First-principles data

compound; case; method; remark; IR intensity per cell from the dynamic dipole normal to the surface [km/mol]
otherwise H-covered Si(110); "band of the Si-Si stretch of SiH2 bonded to two Si (mixed with the Si-Si stretch of SiH3 bonded to Si; motion of the slab's own bonds; one mode per cell) at the reacting site before the step Si2H5* → SiH* + SiH4(g) (at two bonded surface atoms (Si-Si2H5 and Si-H)), 1.3 nm² cell"; DFT (PBEsol); "not checked against measurements; less sure, as it couples to atoms that were held"; 0.0
(0001) surface of β-Si₃N₄ bearing 6.0 NH₂ and 6.0 NH per square nanometer; "band of the Si-N stretch of NH2 bonded to Si (mixed with the motion of the slab's own bonds; one mode per cell) at the reacting site after the step N-H* + Hf(NEtMe)4 → N-Hf(NEtMe)3* + HNEtMe, 1.5 nm² cell"; DFT (PBEsol); "not checked against measurements; the product may have lower forms"; 5.2
(1̄11) facet of monoclinic HfO₂ hydroxylated to 2.3 terminal and 2.3 bridging OH sites per nm²; "band of the O-H stretch of OH bonded to two Hf (the higher in wavenumber of 2 such; one mode per cell) at the reacting site after the step O-HfCl3* + H2O → O-HfCl2(OH)* + HCl (earlier: HfCl4 binds at O-H and loses Cl as HCl), 1.3 nm² cell"; rev-vdW-DF2; "not checked against measurements; the product may have lower forms"; 0.7
α-cristobalite SiO2(101) with 4.9 single silanols per nm²; band of the O-H stretch of hydrogen-bonded OH bonded to Mo and Si (one mode per cell) at the reacting site after the step Mo(CO)6 → Mo(CO)5* + CO, 1.6 nm² cell; DFT (PBEsol); "not checked against measurements; the product may have lower forms"; 7.9